When interstitial H (charge +1; 4.9 Å into the amorphous Hf0.5Zr0.5O2 from the SiO2/Hf0.5Zr0.5O2 interface nearest the channel's upper face; nearest its centre are H at 0.0 Å, O at 1.0 Å and O at 1.8 Å) in a stack of Hf₀.₅Zr₀.₅O₂/SiO₂/Si(001) is calculated with PBEsol on HSE06 geometries (remark: atoms' shifts narrowly missed their lab check; one small model of the interface), the initial-state contribution to the defect-induced Zr 3d binding-energy shift of an atom 2.7 Å from the defect's center is 0.29 eV, the defect-induced O 1s core-level binding energy shift (initial-state approximation, mean of 2 atoms at 2.8 Å from the defect centre) is 0.06 eV, the initial-state contribution to the defect-induced Hf 4f binding-energy shift of an atom 2.9 Å from the defect's center is 0.10 eV, the initial-state contribution to the defect-induced O 1s binding-energy shift of an atom 2.9 Å from the defect's center is 0.06 eV, the defect-induced O 1s core-level binding energy shift (initial-state approximation, mean of 2 atoms at 3.3 Å from the defect centre) is 0.12 eV and the initial-state contribution to the defect-induced Zr 3d binding-energy shift of an atom 3.5 Å from the defect's center is 0.17 eV.